metacinnabar (mercury sulfide) | RPA@r²SCAN | total-energy difference E − E_P3221: 53.29 meV/atom